First-principles data

When ordered Hg0.5Cd0.5O [C2/m] (at 300 kelvin) is calculated with r2SCAN, the median speed (heat carriers along the best direction) is 2.3 km/s and the median lifetime (heat carriers along the best direction) is 30 ps.
When mobile electrons in BiPdSbO6 [P312] is calculated with r2SCAN + SOC (remark: The undoped crystal's own electrons and holes change the coefficient by 10 μV/K or more up to 10¹⁸ per cm³ at 900 K, and the second set's often at heavier doping and lower temperature too. Those values hang on the gap, and on giving electrons and holes the same relaxation time. r2SCAN usually makes a gap too narrow. HSE06 gives these bands a gap of 1.62 eV), the Seebeck coefficient at 300 K (doping 1e+18 per cm³) is -416 μV/K, the Seebeck coefficient at 300 K (doping 1e+19 per cm³) is -224 μV/K, the Seebeck coefficient at 300 K (doping 1e+20 per cm³) is -76 μV/K and the Seebeck coefficient at 300 K (doping 1e+21 per cm³) is -35 μV/K.